Simulation summary

ordered Hg0.2Zn0.8S0.2Te0.8 [R3m], [1-100] axis strained by +1%, remaining dimensions unchanged
functional: r²SCAN
energy relative to the unstrained cell: 0.698 meV/atom
uniaxial stress, positive in tension: 0.784 GPa